First-principles data

Within DFT (PBEsol), polar orthorhombic (Pca21) HfO2 with Y on 6.25% of the cation sites and compensating vacancies on 1.56% of the O sites ((001) film at +2% biaxial strain, one quasi-random Hf30Y2O63 cell, single domain, axis 1 the long one and 3 along the polarization as counted from fluorite) (remark: not checked against measurements) is found to have an elastic tensor component C44 of 80 GPa, an elastic tensor component C55 of 62 GPa and an elastic tensor component C66 of 98 GPa.
Within PW6B95-D3(BJ)//ωB97X-D3(BJ), the gas-phase reaction CH3CH2OH + SiF(OSiH3)3 → HF + Si(OSiH3)3(OCH2CH3) (second reactant: a molecular model of a fluoride; surface modeled: silica) (remark: not checked against measurements) is found to have an enthalpy of the singlet transition state relative to the separated reactants at 298 K of 73.3 kJ mol⁻¹.
Within r2SCAN-D4/SMD//B3LYP-D4, the aqueous cleavage of the Si-C bond of Si(OH)2F-CH3 (a cluster model of a low-k organosilicate) by HF (3 further explicit waters, etchant at 1 mol/L, associative path) (remark: this method missed its lab check) is found to have a Gibbs free energy of the reactant complex relative to the separated reactants at 25 °C of 9.5 kJ mol⁻¹, a relative Gibbs energy of TS1 (Si-F bond forming and H transfer, 25 °C, separated reactants taken as zero) of 44.0 kJ mol⁻¹, a G(adduct intermediate) − G(separated reactants) at 25 °C of 34.1 kJ mol⁻¹, a TS2 free energy relative to the reactants at infinite separation (Si-C breaking, transfer of 2 H, T = 25 °C) of 133.6 kJ mol⁻¹ and a G(product complex) − G(separated reactants) at 25 °C of -95.0 kJ mol⁻¹.
The etch step *HfF5 + HCl(g) → *HfF5-Cl + H (on 1 F) (HCl splitting its H-Cl bond) on fluorinated m-HfO2(-111) with 18.3 F/nm² (1.31 nm² surface cell) was studied in HSE06-D3(BJ)//r2SCAN+rVV10 (remark: not checked against measurements; the surface is metastable, as it has a lower form), where its forward activation barrier starting from the adsorbed reactant equals 0.87 eV, its TS energy relative to separated reactants equals 0.52 eV and its overall barrier (largest rise from any state to a later one) equals 0.87 eV.
Within RPBE//rev-vdW-DF2, the dissociation of CH3C(CH)(CH3)N* into CH3C(CH)CH3* and N* on Si-terminated hexagonal MoSi2(10-11) is found to have an energy barrier for the surface reaction from the adsorbed initial state of 0.78 eV.
the gas-phase dissociation Ga(OEt) → Ga + OEt was studied in ωB97M-V//ωB97X-D3(BJ) (remark: not checked against measurements; a structure keeps a stray imaginary mode), where its bond dissociation energy at 0 K equals 3.98 eV.
Within r2SCAN with semicore states, an O atom (bonded to 4 In at 2.12 to 2.30 Å) (the lower in coupling of 2 such) in amorphous indium gallium zinc oxide with an atomic ratio of In:Ga:Zn = 10:1:1 (quenched, defect-free, sample ID 4) (remark: such values missed their lab check; a learned potential made the glass) is found to have an oxygen-17 quadrupolar coupling C_Q of 1.34 MHz.
the dissociation of adsorbed Si2H6 into adsorbed SiH3SiH2 and H on O-precovered Ru(0001) (11.8 O atoms per nm²) (surface cell area 1.02 nm²) was studied in harmonic transition-state theory on rev-vdW-DF2 (remark: this method missed its lab check on clean surfaces' barriers; any barrier to entering the layer is left out), where its log10 γ (reaction probability per gas-phase collision with the surface, no blocking by the layer, 300 °C) equals -0.1.
Within r2SCAN on r2SCAN+rVV10 geometries, an O atom (in CO; bonded to C, and to 2 Mo of the surface) of the adsorbed product of the step Ru(dmbd)(CO)3 → Ru(dmbd)(CO)2* + CO* (dmbd = 2,3-dimethylbutadiene) on bare Mo(110) surface (surface coverage 0.89 nm⁻²) (remark: the product may have lower forms) is found to have a net Bader charge of the oxygen atom in the ground state of -1.20 e, a net Bader charge of the core-ionized oxygen atom, core-hole charge included of -0.79 e and a Bader electrons gained by the adsorbate upon core-hole creation (overestimates the charge transfer) of 0.87.
the loss of one H atom from adsorbed CH3NC(CH3)NC to the Rh(111) surface, leaving CH2NC(CH3)NC* and H* was studied in optB88-vdW//rev-vdW-DF2 (remark: the same calculation in rev-vdW-DF2 missed its lab check), where its energy barrier for the surface reaction from the adsorbed initial state equals 0.66 eV.
Within transition-state theory with Eckart tunneling on ωB97M-V//ωB97X-D3(BJ), the gas-phase reaction Al(CH3)3 + cyclo[CH2SiH2CH2SiH2] → Al(CH2SiH2CH2SiH2CH3)(CH3)2 (second reactant: a molecular model of a carbosilane ring of two Si; surface modeled: a low-k organosilicate) (remark: not checked against measurements) is found to have a common logarithm of the limiting high-pressure reaction probability per collision at 100 °C of -19.1, a common logarithm of the limiting high-pressure reaction probability per collision at 200 °C of -16.3, a common logarithm of the limiting high-pressure reaction probability per collision at 300 °C of -14.5 and a common logarithm of the limiting high-pressure reaction probability per collision at 400 °C of -13.1.
The reaction Si3H8(g) → Si2H5* + SiH3* (dissociative adsorption; Si2H5 goes to the Si atom and SiH3 to the Ge atom) at neighbouring atoms of two dimers in one row (bare Si and bare Ge) on H/Si(001)-(2×1), H-covered everywhere but the reaction site (2.36 nm² surface cell) was studied in transition-state theory on r2SCAN+rVV10 (remark: this method missed its lab check on barriers; a lower path may exist), where its log10 k (s⁻¹) for barrier crossing from the adsorbed state, 800 °C equals 10.6 and its log10 k (s⁻¹) for barrier crossing from the adsorbed state, 1000 °C equals 10.8.
Within PBEsol (partly with r2SCAN force constants) + T-matrix and Boltzmann transport, Ga-site Ta (Ta_Ga) in alpha-gallia in R-3c (N_defect = 1e20 cm^-3, charge state +2, free-carrier scattering omitted) (remark: the same calculation in r2SCAN missed its lab check on dopants that give free carriers) is found to have an avg. phonon-defect scattering rate (ΔM only, f = 1.5 THz) of 1.1 ns⁻¹, an avg. phonon-defect scattering rate (ΔM only, f = 2 THz) of 5.4 ns⁻¹, an avg. phonon-defect scattering rate (ΔM only, f = 3 THz) of 110 ns⁻¹, an avg. phonon-defect scattering rate (ΔM only, f = 4 THz) of 50 ns⁻¹, an avg. phonon-defect scattering rate (ΔM only, f = 6 THz) of 43 ns⁻¹ and an avg. phonon-defect scattering rate (ΔM only, f = 8 THz) of 34 ns⁻¹.
osmium monosilicide in Pm-3m (Si-rich by 0.2 at.%) was studied in PBEsol + dilute-defect thermodynamics (remark: the same calculation in r2SCAN missed its lab check on diffusion in compounds), where its apparent activation energy for diffusion by the Os vacancy mechanism at 300 °C, including vacancy formation and migration equals 4.58 eV, its apparent activation energy for diffusion by the Si vacancy mechanism at 300 °C, including vacancy formation and migration equals 4.50 eV, its Q_eff (300 °C, Os antisite-vacancy pair, formation + migration) equals 10.11 eV, its Q_eff (300 °C, Si antisite-vacancy pair, formation + migration) equals 3.33 eV and its Arrhenius activation energy of diffusion by Si interstitials at 300 °C, including defect formation and migration equals 5.58 eV.
Be-site Ga (Ga_Be) in bromellite (beryllia) (defect charge of +1) was studied in r2SCAN meta-GGA, where its gallium–oxygen distance for the 3 closest oxygen neighbors equals 1.81 Å, its radial force constant kr between Ga and each of its 3 nearest O neighbours equals 17.4 eV/Å², its d(Ga–O) for the 4th nearest O atom equals 1.82 Å and its spring constant along the line from gallium to the 4th closest oxygen atom equals 15.8 eV/Å².
Within r2SCAN+rVV10, SiHCl3 adsorbed on Si(100)-(2×1), with one NH2 and one H on each dimer, and every NH2 on the same side of the row (coverage 0.85 per nm², intact) (remark: not checked against measurements; distant slab atoms move, so it may depend on the cell's size) is found to have an adsorption energy, defined as E(adsorbate/surface) − E(surface) − E(free adsorbate) of -0.46 eV.
The reaction N-H* + Ru(dmpd)2 → N-Ru(dmpd)* + Hdmpd (Ru(dmpd)2 = bis(2,4-dimethylpentadienyl)ruthenium) on AlN(0001) with θ(NH2) = 0.75 and θ(NH3) = 0.25 per top-layer Al atom (1.00 nm² supercell) was studied in r2SCAN+rVV10 (remark: this method missed its lab check on barriers; a lower path may exist; the polar slab has an unscreened field), where its ETS − EIS, with the adsorbed state as initial state (IS) equals 2.68 eV and its TS energy relative to separated reactants equals 1.95 eV.
An Ar interstitial (Ar_i) in A-lanthanum(III) oxide (at the lowest point of the migration energy curve) was studied in HSE06 hybrid DFT (remark: a rival form or path lies close; not checked against measurements), where its relaxation volume in charge state 0 equals 14.0 Å³.
Within BEEF-vdW on rev-vdW-DF2 geometries, an ordered monolayer of the carboxylic acid C5H10O2 (R-COOH → RCOO* + ½ H2, R = butyl) on clean copper (100) surface (packing density 5.26 molecules/nm², 2 per supercell) (remark: not checked against measurements) is found to have a monolayer formation energy per molecule from the uncoated substrate and the vapor (negative values favorable) of -0.81 eV and a Φ_bare of 4.74 eV.
a-In-Ga-Zn-O (In:Ga:Zn = 2:1:3) containing an H_i defect was studied in HISS (remark: a learned potential made the glass; leaves out levels buried in the valence band), where its standard deviation among sites of the filled Kohn-Sham level of hydrogen, charge state -1 equals 0.24 eV.
an isolated system of one neutral sodium atom and one neutral potassium atom (lowest state found, impact parameter b = 0, vs. Ecm) was studied in scalar-relativistic LDA (remark: not checked against measurements), where its distance of closest approach at 1000 eV equals 0.3998 Å and its distance of closest approach at 3000 eV equals 0.2424 Å.
Within ωB97M-V//ωB97X-D3(BJ), the gas-phase dipolar dissociation e⁻ + FeI2(CO)4 → FeI2(CO)3⁻ + CO⁺ + e⁻ (remark: not checked against measurements; far from the other functionals) is found to have a thermodynamic threshold energy at 0 K of 12.10 eV.
Within r2SCAN meta-GGA, PdCu4 in P42/m (r2SCAN-relaxed structure) is found to have an areal ballistic conductance for transport normal to the (001) plane of 0.832 ×10¹⁵ S/m², an areal ballistic conductance for transport normal to the (100) plane of 0.736 ×10¹⁵ S/m², an areal ballistic conductance for transport normal to the (110) plane of 0.741 ×10¹⁵ S/m², an areal ballistic conductance for transport normal to the (101) plane of 0.762 ×10¹⁵ S/m² and an areal ballistic conductance for transport normal to the (111) plane of 0.741 ×10¹⁵ S/m².
Within scalar-relativistic ωB97M-V, an isolated system of one neutral strontium atom and one neutral rhenium atom (lowest state found, impact parameter b = 0, vs. Ecm) (remark: not checked against measurements; lacks spin-orbit coupling, which matters here) is found to have a distance of closest approach at 1 eV of 2.385 Å, a distance of closest approach at 3 eV of 1.987 Å, a distance of closest approach at 10 eV of 1.703 Å, a distance of closest approach at 30 eV of 1.455 Å and a distance of closest approach at 100 eV of 1.182 Å.